Relaxed structures from a DFT study of Al at the coincidence interface of Mo(110) with two sheets of graphene

They can include metastable forms and reference structures, such as a clean host or a free molecule. Learned potentials proposed many of the starting structures, and made any amorphous part.

A periodic cell (AlC88Mo95), relaxed in r2SCAN+rVV10 with the first 60 atoms held:
184
Lattice="1.8149 10.2666 0 -9.9819 5.1333 0 1.5356 -0.8638 19.158" pbc="T T T"
C -5.473 10.73 13.515
C -4.086 11.024 13.556
C -4.894 8.398 13.664
C -3.52 8.694 13.7
C -5.863 9.403 13.68
C -3.122 10.023 13.72
C -6.438 11.729 13.681
C -6.036 13.057 13.738
C -4.665 13.352 13.743
C -3.699 12.345 13.768
C -5.284 7.086 13.942
C -6.088 4.4 14.004
C 2.191 6.304 14.019
C -2.564 7.698 13.98
C -7.204 9.109 14.049
C -6.99 14.052 14.034
C -4.173 2.376 14.132
C -4.732 4.732 14.127
C -8.411 5.111 14.133
C -7.046 5.419 14.098
C -4.325 6.07 14.054
C -2.96 6.374 14.087
C -6.639 6.76 14.107
C -1.772 10.313 14.091
C 1.794 4.966 14.169
C 1.209 7.289 14.19
C -7.604 7.77 14.231
C -1.184 7.99 14.183
C 1.611 8.627 14.218
C -0.783 9.33 14.216
C 0.599 0.989 14.321
C -1.795 1.696 14.327
C 0.995 2.318 14.279
C -3.769 3.719 14.279
C -2.386 4.034 14.284
C 0.403 4.657 14.289
C -1.989 5.363 14.285
C -0.193 6.996 14.263
C 0.618 9.624 14.3
C -1.373 11.651 14.26
C -0.797 0.695 14.408
C -1.396 3.029 14.396
C 0.005 3.324 14.389
C -0.593 5.658 14.356
Mo -6.158 7.075 16.447
Mo 1.085 1.962 16.542
Mo -7.962 4.524 16.469
Mo -5.227 4.489 16.457
Mo -2.489 4.467 16.54
Mo -3.43 7.044 16.461
Mo 2.043 7.047 16.482
Mo -0.707 7.073 16.534
Mo -7.042 9.609 16.457
Mo -4.327 9.641 16.536
Mo -1.64 9.649 16.503
Mo 1.114 9.608 16.546
Mo -5.235 12.199 16.531
Mo -2.529 12.222 16.48
Mo -1.604 1.899 16.568
Mo 0.206 4.518 16.552
Mo -3.159 2.806 1.743
Mo -0.419 2.799 1.737
Mo -9.497 5.364 1.733
Mo -6.787 5.373 1.732
Mo -4.062 5.371 1.735
Mo -1.331 5.365 1.743
Mo -7.686 7.934 1.732
Mo -4.974 7.94 1.727
Mo -2.239 7.93 1.745
Mo 0.479 7.936 1.734
Mo -8.589 10.502 1.739
Mo -5.877 10.505 1.719
Mo -3.152 10.497 1.744
Mo -0.427 10.504 1.746
Mo -6.784 13.073 1.732
Mo -4.063 13.071 1.737
Mo -5.869 6.645 3.947
Mo -4.067 9.219 3.95
Mo -4.98 11.788 3.95
Mo -1.343 1.53 3.954
Mo -7.686 4.09 3.952
Mo -4.972 4.091 3.968
Mo -2.234 4.087 3.972
Mo 0.469 4.098 3.959
Mo -8.604 6.659 3.95
Mo -3.15 6.656 3.954
Mo -0.423 6.66 3.972
Mo -6.788 9.215 3.954
Mo -1.326 9.218 3.969
Mo 1.387 9.228 3.965
Mo -7.696 11.795 3.958
Mo -2.243 11.788 3.96
Mo 0.461 0.219 6.147
Mo -7.674 7.949 6.122
Mo -3.152 10.509 6.136
Mo -4.063 13.079 6.148
Mo -3.144 2.821 6.187
Mo -0.401 2.8 6.233
Mo -6.81 5.392 6.203
Mo -4.048 5.374 6.185
Mo -1.35 5.386 6.202
Mo 1.356 5.372 6.191
Mo -4.971 7.918 6.166
Mo -2.242 7.933 6.175
Mo 0.465 7.932 6.225
Mo -5.901 10.506 6.158
Mo -0.426 10.516 6.19
Mo -6.791 13.083 6.185
Mo -4.976 4.09 8.332
Mo 0.466 4.136 8.311
Al -8.624 6.667 8.274
Mo -6.83 9.191 8.338
Mo -4.078 9.188 8.286
Mo -1.359 9.265 8.331
Mo -4.97 11.729 8.284
Mo -2.279 11.806 8.312
Mo -1.384 1.529 8.387
Mo -7.681 4.066 8.388
Mo -2.229 4.058 8.395
Mo -5.877 6.644 8.359
Mo -3.139 6.622 8.352
Mo -0.384 6.741 8.414
Mo 1.432 9.305 8.399
Mo -7.682 11.8 8.358
C -4.037 10.402 10.41
C -5.046 2.763 10.472
C -3.444 8.065 10.505
C -4.443 9.065 10.504
C -2.634 10.697 10.484
C -6.421 11.084 10.47
C -5.032 11.407 10.503
C -4.634 12.738 10.489
C -4.655 4.098 10.602
C -5.651 5.098 10.644
C -3.849 6.727 10.606
C -2.055 8.363 10.617
C -5.84 8.751 10.6
C -1.65 9.688 10.627
C -2.234 12.024 10.583
C -7.392 12.093 10.599
C -6.987 13.444 10.641
C -2.663 2.068 10.739
C -3.259 4.394 10.736
C -5.253 6.435 10.669
C 1.227 6.624 10.745
C -6.83 9.739 10.654
C -0.276 10.005 10.724
C -5.613 13.75 10.66
C -7.04 4.809 10.806
C -2.865 5.735 10.781
C -1.09 7.346 10.813
C -6.245 7.418 10.792
C 0.273 7.651 10.785
C 0.686 8.991 10.775
C -1.684 1.073 10.878
C -2.279 3.405 10.92
C 2.045 9.322 10.872
C -1.496 6.028 10.989
C -8.177 9.438 11.016
C 0.836 5.309 11.051
C 0.629 0.356 11.21
C -0.341 1.364 11.233
C -0.533 5.03 11.215
C -7.985 5.793 11.185
C -7.585 7.122 11.192
C 1.429 2.991 11.311
C -0.93 3.698 11.257
C 0.046 2.694 11.389
Mo -6.166 3.217 18.646
Mo -7.052 5.78 18.64
Mo -4.335 5.794 18.637
Mo -5.226 8.358 18.639
Mo -6.145 10.934 18.646
Mo 0.209 0.651 18.709
Mo -3.451 3.215 18.68
Mo -0.701 3.22 18.72
Mo 2.045 3.227 18.671
Mo -1.614 5.785 18.699
Mo 1.132 5.796 18.678
Mo -2.512 8.339 18.667
Mo 0.2 8.349 18.678
Mo 2.919 8.358 18.672
Mo -3.437 10.906 18.665
Mo -0.724 10.907 18.689

A periodic cell (AlC88Mo95), relaxed in r2SCAN+rVV10 with the first 60 atoms held:
184
Lattice="1.8149 10.2666 0 -9.9819 5.1333 0 1.5356 -0.8638 19.158" pbc="T T T"
C -5.473 10.73 13.515
C -4.086 11.024 13.556
C -4.894 8.398 13.664
C -3.52 8.694 13.7
C -5.863 9.403 13.68
C -3.122 10.023 13.72
C -6.438 11.729 13.681
C -6.036 13.057 13.738
C -4.665 13.352 13.743
C -3.699 12.345 13.768
C -5.284 7.086 13.942
C -6.088 4.4 14.004
C 2.191 6.304 14.019
C -2.564 7.698 13.98
C -7.204 9.109 14.049
C -6.99 14.052 14.034
C -4.173 2.376 14.132
C -4.732 4.732 14.127
C -8.411 5.111 14.133
C -7.046 5.419 14.098
C -4.325 6.07 14.054
C -2.96 6.374 14.087
C -6.639 6.76 14.107
C -1.772 10.313 14.091
C 1.794 4.966 14.169
C 1.209 7.289 14.19
C -7.604 7.77 14.231
C -1.184 7.99 14.183
C 1.611 8.627 14.218
C -0.783 9.33 14.216
C 0.599 0.989 14.321
C -1.795 1.696 14.327
C 0.995 2.318 14.279
C -3.769 3.719 14.279
C -2.386 4.034 14.284
C 0.403 4.657 14.289
C -1.989 5.363 14.285
C -0.193 6.996 14.263
C 0.618 9.624 14.3
C -1.373 11.651 14.26
C -0.797 0.695 14.408
C -1.396 3.029 14.396
C 0.005 3.324 14.389
C -0.593 5.658 14.356
Mo -6.158 7.075 16.447
Mo 1.085 1.962 16.542
Mo -7.962 4.524 16.469
Mo -5.227 4.489 16.457
Mo -2.489 4.467 16.54
Mo -3.43 7.044 16.461
Mo 2.043 7.047 16.482
Mo -0.707 7.073 16.534
Mo -7.042 9.609 16.457
Mo -4.327 9.641 16.536
Mo -1.64 9.649 16.503
Mo 1.114 9.608 16.546
Mo -5.235 12.199 16.531
Mo -2.529 12.222 16.48
Mo -1.604 1.899 16.568
Mo 0.206 4.518 16.552
Mo -3.156 2.796 1.739
Mo -0.42 2.795 1.742
Mo -9.495 5.363 1.725
Mo -6.786 5.367 1.731
Mo -4.062 5.368 1.733
Mo -1.324 5.361 1.746
Mo -7.679 7.929 1.726
Mo -4.974 7.935 1.726
Mo -2.238 7.925 1.745
Mo 0.481 7.934 1.74
Mo -8.589 10.497 1.732
Mo -5.875 10.496 1.721
Mo -3.156 10.491 1.739
Mo -0.427 10.496 1.749
Mo -6.784 13.066 1.729
Mo -4.066 13.066 1.74
Mo -5.877 6.644 3.948
Mo -3.157 6.656 3.948
Mo -7.685 11.775 3.943
Mo -4.972 11.782 3.946
Mo -1.331 1.51 3.966
Mo -7.705 4.088 3.96
Mo -4.961 4.082 3.955
Mo -2.239 4.085 3.959
Mo 0.489 4.072 3.957
Mo -8.605 6.645 3.965
Mo -0.424 6.647 3.954
Mo -6.794 9.215 3.961
Mo -4.057 9.21 3.959
Mo -1.344 9.217 3.958
Mo 1.38 9.216 3.963
Mo -2.234 11.782 3.963
Mo -1.364 5.347 6.138
Mo 0.484 7.963 6.139
Mo -3.153 10.498 6.147
Mo -4.063 13.065 6.133
Mo 0.476 0.252 6.226
Mo -3.127 2.797 6.186
Mo -0.417 2.8 6.209
Mo -6.788 5.369 6.156
Mo -4.056 5.379 6.175
Mo 1.34 5.375 6.208
Mo -7.689 7.915 6.178
Mo -4.981 7.926 6.169
Mo -2.219 7.914 6.213
Mo -5.887 10.484 6.159
Mo -0.43 10.498 6.215
Mo -6.793 13.061 6.165
Mo -7.676 4.061 8.317
Mo -4.964 4.101 8.297
Mo 0.491 4.066 8.3
Mo -5.901 6.668 8.316
Al -0.422 6.654 8.265
Mo -6.829 9.245 8.347
Mo -4.065 9.195 8.316
Mo -7.669 11.795 8.343
Mo -4.957 11.756 8.282
Mo -2.262 11.84 8.313
Mo -1.354 1.513 8.419
Mo -2.218 4.105 8.389
Mo -8.629 6.593 8.395
Mo -3.175 6.65 8.377
Mo 1.352 9.153 8.39
Mo -1.357 9.258 8.394
C -5.147 2.827 10.434
C -4.138 10.466 10.439
C -4.745 4.165 10.546
C -5.745 5.162 10.502
C -4.533 9.129 10.539
C -2.739 10.755 10.51
C -5.138 11.47 10.51
C -4.737 12.798 10.461
C -2.773 2.143 10.607
C -7.142 4.864 10.58
C -5.342 6.501 10.589
C -3.536 8.128 10.629
C -5.935 8.833 10.611
C -6.537 11.158 10.556
C -2.342 12.088 10.562
C -7.115 13.492 10.59
C -5.729 13.804 10.566
C -1.808 1.133 10.731
C -3.353 4.474 10.7
C -3.937 6.793 10.67
C -6.333 7.493 10.676
C -1.768 9.744 10.721
C -6.927 9.818 10.731
C -7.525 12.15 10.711
C 0.505 0.44 10.829
C -2.372 3.483 10.809
C -8.113 5.876 10.785
C 1.908 9.37 10.751
C -0.402 10.055 10.754
C -0.453 1.459 10.915
C -2.953 5.809 10.862
C -7.711 7.2 10.887
C -2.157 8.418 10.85
C 0.551 9.038 10.901
C 1.707 4.397 11.1
C 1.127 6.726 11.128
C -0.06 2.772 11.187
C 1.314 3.066 11.155
C -1.03 3.778 11.172
C -1.612 6.107 11.243
C -1.211 7.434 11.213
C 0.162 7.734 11.202
C 0.744 5.401 11.3
C -0.64 5.104 11.355
Mo -6.163 3.215 18.642
Mo -7.053 5.777 18.642
Mo -4.334 5.792 18.636
Mo -5.228 8.353 18.639
Mo 0.21 0.649 18.701
Mo -3.452 3.211 18.677
Mo -0.701 3.216 18.718
Mo 2.046 3.224 18.671
Mo -1.613 5.782 18.699
Mo 1.131 5.793 18.673
Mo -2.513 8.337 18.669
Mo 0.203 8.347 18.681
Mo 2.92 8.356 18.672
Mo -6.144 10.931 18.651
Mo -3.439 10.901 18.664
Mo -0.724 10.904 18.69

A periodic cell (AlC88Mo95), relaxed in r2SCAN+rVV10 with the first 60 atoms held:
184
Lattice="1.8149 10.2666 0 -9.9819 5.1333 0 1.5356 -0.8638 19.158" pbc="T T T"
C -5.473 10.73 13.515
C -4.086 11.024 13.556
C -4.894 8.398 13.664
C -3.52 8.694 13.7
C -5.863 9.403 13.68
C -3.122 10.023 13.72
C -6.438 11.729 13.681
C -6.036 13.057 13.738
C -4.665 13.352 13.743
C -3.699 12.345 13.768
C -5.284 7.086 13.942
C -6.088 4.4 14.004
C 2.191 6.304 14.019
C -2.564 7.698 13.98
C -7.204 9.109 14.049
C -6.99 14.052 14.034
C -4.173 2.376 14.132
C -4.732 4.732 14.127
C -8.411 5.111 14.133
C -7.046 5.419 14.098
C -4.325 6.07 14.054
C -2.96 6.374 14.087
C -6.639 6.76 14.107
C -1.772 10.313 14.091
C 1.794 4.966 14.169
C 1.209 7.289 14.19
C -7.604 7.77 14.231
C -1.184 7.99 14.183
C 1.611 8.627 14.218
C -0.783 9.33 14.216
C 0.599 0.989 14.321
C -1.795 1.696 14.327
C 0.995 2.318 14.279
C -3.769 3.719 14.279
C -2.386 4.034 14.284
C 0.403 4.657 14.289
C -1.989 5.363 14.285
C -0.193 6.996 14.263
C 0.618 9.624 14.3
C -1.373 11.651 14.26
C -0.797 0.695 14.408
C -1.396 3.029 14.396
C 0.005 3.324 14.389
C -0.593 5.658 14.356
Mo -6.158 7.075 16.447
Mo 1.085 1.962 16.542
Mo -7.962 4.524 16.469
Mo -5.227 4.489 16.457
Mo -2.489 4.467 16.54
Mo -3.43 7.044 16.461
Mo 2.043 7.047 16.482
Mo -0.707 7.073 16.534
Mo -7.042 9.609 16.457
Mo -4.327 9.641 16.536
Mo -1.64 9.649 16.503
Mo 1.114 9.608 16.546
Mo -5.235 12.199 16.531
Mo -2.529 12.222 16.48
Mo -1.604 1.899 16.568
Mo 0.206 4.518 16.552
Mo -0.419 2.791 1.739
Mo -9.504 5.361 1.739
Mo -6.787 5.372 1.725
Mo -4.072 5.371 1.738
Mo -1.331 5.363 1.744
Mo -7.687 7.928 1.724
Mo -4.968 7.934 1.73
Mo -2.242 7.922 1.742
Mo 0.485 7.927 1.746
Mo -8.594 10.498 1.735
Mo -5.881 10.498 1.731
Mo -3.154 10.494 1.743
Mo -0.435 10.495 1.74
Mo -6.781 13.066 1.723
Mo -4.067 13.064 1.737
Mo -3.153 2.798 1.752
Mo 0.474 4.08 3.948
Mo -6.783 9.208 3.945
Mo -4.063 9.213 3.948
Mo -1.34 1.511 3.967
Mo -7.703 4.077 3.961
Mo -4.978 4.088 3.954
Mo -2.252 4.082 3.954
Mo -8.597 6.638 3.955
Mo -3.145 6.639 3.971
Mo -0.438 6.65 3.961
Mo -5.894 6.654 3.964
Mo -1.33 9.211 3.967
Mo 1.382 9.21 3.964
Mo -7.7 11.781 3.964
Mo -4.979 11.785 3.955
Mo -2.245 11.782 3.964
Mo 1.385 5.375 6.138
Mo -5.884 10.493 6.144
Mo 0.474 0.224 6.202
Mo -3.162 2.817 6.183
Mo -0.467 2.768 6.153
Mo -1.333 5.347 6.235
Mo -6.798 5.356 6.179
Mo -4.08 5.368 6.177
Mo -7.737 7.935 6.204
Mo -4.976 7.928 6.156
Mo -2.254 7.93 6.176
Mo 0.473 7.929 6.223
Mo -3.143 10.506 6.157
Mo -0.41 10.487 6.195
Mo -6.806 13.077 6.192
Mo -4.066 13.081 6.167
Mo -1.348 1.531 8.326
Mo -7.713 4.111 8.344
Mo -4.968 4.094 8.334
Al 0.455 4.076 8.281
Mo -8.605 6.659 8.343
Mo -5.902 6.671 8.341
Mo -6.774 9.197 8.346
Mo -1.35 9.22 8.342
Mo -4.084 9.263 8.297
Mo -7.72 11.679 8.347
Mo -4.969 11.827 8.292
Mo -2.229 11.771 8.328
Mo -2.279 4.088 8.359
Mo -0.501 6.623 8.392
Mo -3.162 6.661 8.385
Mo 1.332 9.147 8.461
C -4.919 10.578 10.407
C -5.72 7.958 10.508
C -4.313 8.247 10.487
C -3.92 9.579 10.514
C -2.529 9.897 10.488
C -4.506 11.916 10.498
C -5.5 12.918 10.481
C -6.906 3.994 10.576
C -5.504 4.282 10.625
C -5.105 5.622 10.584
C -6.103 6.623 10.631
C -3.324 7.24 10.638
C -1.942 7.535 10.598
C -1.552 8.893 10.583
C -6.317 10.28 10.555
C -2.119 11.241 10.65
C -3.11 12.223 10.592
C -6.884 12.614 10.618
C -4.512 3.294 10.705
C -3.708 5.911 10.704
C 0.777 8.196 10.728
C -6.713 8.959 10.704
C -0.179 9.227 10.665
C -7.287 11.292 10.723
C -7.884 4.992 10.75
C -7.494 6.336 10.775
C 0.378 6.851 10.842
C 2.137 8.507 10.756
C -0.981 6.534 10.868
C 2.538 9.832 10.896
C -3.146 3.59 11.029
C -2.742 4.914 11.003
C 1.347 5.849 10.999
C 0.213 10.545 10.981
C -0.756 11.542 10.974
C -0.236 0.564 11.147
C -8.45 7.326 11.092
C -8.055 8.662 11.068
C -2.182 2.594 11.228
C -1.377 5.22 11.163
C 0.166 1.888 11.308
C 0.968 4.537 11.254
C -0.811 2.894 11.429
C -0.409 4.23 11.384
Mo -6.167 3.216 18.649
Mo -7.053 5.779 18.638
Mo -4.337 5.789 18.637
Mo -5.227 8.351 18.642
Mo 0.208 0.649 18.708
Mo -3.45 3.212 18.68
Mo -0.704 3.216 18.72
Mo 2.044 3.225 18.671
Mo -1.612 5.784 18.699
Mo 1.132 5.793 18.674
Mo -2.518 8.337 18.671
Mo 0.202 8.345 18.685
Mo 2.92 8.356 18.666
Mo -6.145 10.93 18.651
Mo -3.436 10.903 18.66
Mo -0.73 10.904 18.684

A periodic cell (AlC88Mo95), relaxed in r2SCAN+rVV10 with the first 60 atoms held:
184
Lattice="1.8149 10.2666 0 -9.9819 5.1333 0 1.5356 -0.8638 19.158" pbc="T T T"
C -5.473 10.73 13.515
C -4.086 11.024 13.556
C -4.894 8.398 13.664
C -3.52 8.694 13.7
C -5.863 9.403 13.68
C -3.122 10.023 13.72
C -6.438 11.729 13.681
C -6.036 13.057 13.738
C -4.665 13.352 13.743
C -3.699 12.345 13.768
C -5.284 7.086 13.942
C -6.088 4.4 14.004
C 2.191 6.304 14.019
C -2.564 7.698 13.98
C -7.204 9.109 14.049
C -6.99 14.052 14.034
C -4.173 2.376 14.132
C -4.732 4.732 14.127
C -8.411 5.111 14.133
C -7.046 5.419 14.098
C -4.325 6.07 14.054
C -2.96 6.374 14.087
C -6.639 6.76 14.107
C -1.772 10.313 14.091
C 1.794 4.966 14.169
C 1.209 7.289 14.19
C -7.604 7.77 14.231
C -1.184 7.99 14.183
C 1.611 8.627 14.218
C -0.783 9.33 14.216
C 0.599 0.989 14.321
C -1.795 1.696 14.327
C 0.995 2.318 14.279
C -3.769 3.719 14.279
C -2.386 4.034 14.284
C 0.403 4.657 14.289
C -1.989 5.363 14.285
C -0.193 6.996 14.263
C 0.618 9.624 14.3
C -1.373 11.651 14.26
C -0.797 0.695 14.408
C -1.396 3.029 14.396
C 0.005 3.324 14.389
C -0.593 5.658 14.356
Mo -6.158 7.075 16.447
Mo 1.085 1.962 16.542
Mo -7.962 4.524 16.469
Mo -5.227 4.489 16.457
Mo -2.489 4.467 16.54
Mo -3.43 7.044 16.461
Mo 2.043 7.047 16.482
Mo -0.707 7.073 16.534
Mo -7.042 9.609 16.457
Mo -4.327 9.641 16.536
Mo -1.64 9.649 16.503
Mo 1.114 9.608 16.546
Mo -5.235 12.199 16.531
Mo -2.529 12.222 16.48
Mo -1.604 1.899 16.568
Mo 0.206 4.518 16.552
Mo -0.418 2.794 1.746
Mo -9.502 5.359 1.736
Mo -6.783 5.365 1.738
Mo -4.059 5.373 1.735
Mo -7.686 7.922 1.726
Mo -4.97 7.937 1.737
Mo -2.231 7.925 1.746
Mo 0.481 7.933 1.744
Mo -8.588 10.497 1.742
Mo -5.877 10.497 1.729
Mo -3.149 10.49 1.745
Mo -0.424 10.495 1.747
Mo -6.78 13.065 1.733
Mo -4.061 13.064 1.74
Mo -3.152 2.797 1.753
Mo -1.324 5.361 1.75
Mo -4.046 9.204 3.946
Mo -4.967 11.781 3.939
Mo -1.329 1.514 3.974
Mo -7.699 4.09 3.951
Mo -4.964 4.077 3.963
Mo -2.241 4.082 3.976
Mo 0.484 4.08 3.975
Mo -5.876 6.649 3.959
Mo -3.148 6.639 3.971
Mo -0.428 6.645 3.978
Mo -8.594 6.651 3.971
Mo -6.785 9.218 3.959
Mo -1.333 9.208 3.982
Mo 1.39 9.218 3.978
Mo -7.704 11.79 3.955
Mo -2.227 11.774 3.957
Mo -5.897 10.479 6.094
Mo -4.027 13.091 6.112
Mo 0.492 0.235 6.211
Mo -3.131 2.809 6.192
Mo -0.43 2.787 6.225
Mo -6.777 5.362 6.184
Mo -4.055 5.378 6.195
Mo -1.342 5.36 6.229
Mo 1.352 5.357 6.192
Mo -7.712 7.91 6.202
Mo -4.97 7.926 6.163
Mo -2.238 7.915 6.208
Mo 0.467 7.939 6.225
Mo -3.149 10.511 6.174
Mo -0.408 10.498 6.211
Mo -6.772 13.058 6.177
Al -4.953 11.779 8.164
Mo -1.35 1.504 8.339
Mo -5.883 6.634 8.308
Mo -4.081 9.207 8.32
Mo -6.775 9.257 8.314
Mo -7.655 11.768 8.329
Mo -4.958 4.019 8.35
Mo -7.687 4.074 8.377
Mo -2.248 4.066 8.356
Mo 0.491 4.108 8.422
Mo -3.157 6.62 8.392
Mo -8.596 6.673 8.405
Mo -0.385 6.672 8.415
Mo 1.4 9.204 8.396
Mo -1.364 9.256 8.386
Mo -2.255 11.766 8.37
C -5.956 8.373 10.503
C -4.561 8.683 10.534
C -4.165 10.013 10.535
C -2.771 10.314 10.528
C -6.542 10.707 10.481
C -7.167 4.401 10.65
C -5.769 4.7 10.621
C -5.37 6.043 10.625
C 1.072 6.25 10.629
C -6.361 7.031 10.601
C -3.576 7.667 10.622
C -6.949 9.365 10.573
C -5.154 11.02 10.62
C -7.53 11.708 10.578
C -3.363 12.639 10.593
C -7.131 13.049 10.555
C -5.741 13.337 10.594
C -4.777 3.712 10.714
C -3.972 6.338 10.71
C 0.112 7.264 10.728
C -2.202 7.965 10.702
C 0.522 8.608 10.749
C -1.798 9.299 10.684
C -2.367 11.646 10.695
C -4.756 12.325 10.663
C -8.15 5.404 10.827
C -7.754 6.734 10.791
C 1.881 8.925 10.774
C -8.335 9.056 10.758
C -0.44 9.626 10.826
C 0.669 4.916 10.851
C -1.245 6.944 10.853
C 0.468 -0.026 11.013
C -2.832 1.682 11.026
C 1.252 2.594 10.967
C -3.409 4.009 11.007
C -3.011 5.34 11.003
C -1.644 5.636 11.129
C -0.049 10.944 11.089
C -0.493 0.969 11.231
C -2.45 3.009 11.229
C -0.676 4.632 11.2
C -0.095 2.302 11.301
C -1.07 3.305 11.363
Mo -6.165 3.216 18.648
Mo -7.051 5.778 18.645
Mo -4.334 5.791 18.631
Mo -5.226 8.354 18.642
Mo 0.209 0.647 18.71
Mo -3.448 3.212 18.681
Mo -0.7 3.216 18.718
Mo 2.044 3.224 18.671
Mo -1.612 5.784 18.704
Mo 1.133 5.792 18.678
Mo -2.515 8.337 18.67
Mo 0.203 8.345 18.684
Mo 2.921 8.354 18.673
Mo -6.147 10.931 18.653
Mo -3.436 10.903 18.663
Mo -0.724 10.903 18.689

A slab (AlC88Mo95), relaxed in r2SCAN+rVV10 with the first 60 atoms held:
184
Lattice="1.8149 10.2666 0 -9.9819 5.1333 0 0 0 30.06" pbc="T T F"
C -5.473 10.73 9.573
C -4.086 11.024 9.614
C -4.894 8.398 9.722
C -5.863 9.403 9.737
C -6.438 11.729 9.739
C -3.52 8.694 9.757
C -3.122 10.023 9.778
C -3.699 12.345 9.825
C -6.036 13.057 9.795
C -4.665 13.352 9.801
C -5.284 7.086 10
C -2.564 7.698 10.038
C -6.088 4.4 10.061
C -4.325 6.07 10.112
C -2.96 6.374 10.145
C -7.204 9.109 10.107
C -1.772 10.313 10.148
C -7.791 11.437 10.077
C -6.99 14.052 10.092
C -4.173 2.376 10.19
C -4.732 4.732 10.185
C -8.411 5.111 10.191
C -7.046 5.419 10.156
C -6.639 6.76 10.165
C 1.209 7.289 10.248
C -1.184 7.99 10.241
C -8.188 10.099 10.226
C -3.769 3.719 10.337
C -2.386 4.034 10.342
C 0.403 4.657 10.347
C -1.989 5.363 10.343
C -0.193 6.996 10.321
C -8.987 7.451 10.337
C -7.604 7.77 10.289
C -0.783 9.33 10.274
C -1.373 11.651 10.318
C -8.371 13.76 10.276
C -1.795 1.696 10.385
C 0.005 3.324 10.447
C -0.593 5.658 10.414
C -9.383 6.122 10.379
C 0.618 9.624 10.358
C -0.797 0.695 10.466
C -1.396 3.029 10.454
Mo -7.962 4.524 12.526
Mo -5.227 4.489 12.514
Mo -3.43 7.044 12.519
Mo -6.158 7.075 12.505
Mo -7.042 9.609 12.515
Mo -7.939 12.18 12.54
Mo -2.529 12.222 12.537
Mo -1.604 1.899 12.626
Mo -2.489 4.467 12.597
Mo 0.206 4.518 12.61
Mo -8.897 7.095 12.6
Mo -0.707 7.073 12.592
Mo -4.327 9.641 12.594
Mo -1.64 9.649 12.56
Mo 1.114 9.608 12.603
Mo -5.235 12.199 12.588
C -4.259 9.518 6.504
C -6.615 10.216 6.542
C -5.24 10.525 6.478
C -4.836 11.855 6.534
C -4.662 8.189 6.589
C -1.908 8.819 6.649
C -2.885 9.826 6.573
C -7.593 11.223 6.6
C -3.464 12.16 6.641
C -7.19 12.553 6.62
C -5.816 12.86 6.61
C -7.231 3.918 6.742
C 1.019 5.783 6.719
C 0.04 6.79 6.735
C -3.684 7.185 6.69
C -2.31 7.49 6.689
C -6.035 7.885 6.674
C 0.442 8.119 6.73
C -7.015 8.89 6.662
C -0.537 9.125 6.741
C -2.484 11.154 6.663
C -8.166 13.557 6.734
C -4.881 3.217 6.782
C -5.859 4.224 6.791
C 0.619 4.458 6.835
C -8.207 4.922 6.844
C -5.457 5.553 6.819
C -4.084 5.86 6.81
C -1.333 6.485 6.778
C -6.434 6.56 6.802
C -8.383 8.586 6.823
C -0.137 10.451 6.846
C -1.118 11.457 6.834
C -7.766 14.883 6.846
C -0.578 0.488 6.927
C -2.532 2.517 6.94
C -3.511 3.524 6.9
C -0.753 4.154 6.939
C -3.108 4.854 6.896
C -1.734 5.159 6.888
C -7.806 6.252 6.882
C -8.783 7.259 6.926
C -0.176 1.818 6.985
C -1.157 2.824 6.994
Mo -6.164 3.213 14.707
Mo -3.446 3.214 14.738
Mo -7.049 5.779 14.702
Mo -4.335 5.79 14.699
Mo -2.514 8.337 14.731
Mo 0.205 8.346 14.74
Mo -7.936 8.355 14.732
Mo -5.221 8.354 14.7
Mo -8.847 10.925 14.73
Mo -6.144 10.928 14.717
Mo -3.434 10.904 14.725
Mo -0.723 10.904 14.748
Mo -7.059 13.488 14.734
Mo -0.7 3.218 14.78
Mo -9.772 5.78 14.769
Mo -1.609 5.784 14.764
Mo -1.617 1.935 16.973
Mo -7.954 4.495 16.957
Mo -5.242 4.504 16.954
Mo -2.529 4.502 16.96
Mo 0.217 4.496 16.974
Mo -8.859 7.063 16.967
Mo -6.144 7.066 16.955
Mo -3.431 7.072 16.955
Mo -0.7 7.059 16.963
Mo -7.044 9.636 16.955
Mo -4.333 9.632 16.952
Mo -1.61 9.629 16.968
Mo 1.111 9.635 16.975
Mo -7.96 12.205 16.969
Mo -5.235 12.203 16.952
Mo -2.527 12.202 16.963
Mo -6.154 3.221 19.197
Mo -3.421 3.217 19.198
Mo -0.707 3.219 19.187
Mo -9.774 5.783 19.178
Mo -7.049 5.78 19.188
Mo -4.332 5.783 19.185
Mo -1.605 5.79 19.186
Mo -7.958 8.345 19.198
Mo -5.24 8.347 19.192
Mo -2.515 8.353 19.191
Mo 0.208 8.355 19.2
Mo -8.865 10.916 19.197
Mo -6.147 10.91 19.186
Mo -3.427 10.919 19.185
Mo -0.709 10.922 19.194
Mo -7.045 13.481 19.187
Mo -1.582 1.916 21.449
Mo -7.986 4.52 21.449
Mo -5.235 4.498 21.413
Mo -2.521 4.511 21.419
Mo 0.198 4.508 21.423
Mo -8.859 7.078 21.394
Mo -6.137 7.058 21.425
Mo -3.417 7.064 21.424
Mo -0.695 7.074 21.433
Mo -7.059 9.626 21.43
Mo -4.338 9.635 21.423
Mo -1.617 9.645 21.426
Mo 1.106 9.625 21.396
Mo -7.951 12.194 21.425
Mo -5.235 12.191 21.418
Mo -2.522 12.206 21.414
Mo -0.739 3.262 23.534
Mo -7.001 5.75 23.536
Mo -8.008 8.302 23.548
Mo -5.234 8.339 23.546
Mo -2.521 8.365 23.546
Mo 0.254 8.4 23.549
Mo -8.866 10.917 23.545
Mo -0.755 10.953 23.535
Mo -7.013 13.442 23.535
Mo -6.124 3.197 23.556
Mo -3.448 3.242 23.554
Mo -4.313 5.788 23.561
Mo -1.58 5.821 23.562
Mo -6.172 10.882 23.564
Mo -3.442 10.916 23.56
Al -9.776 5.785 23.707
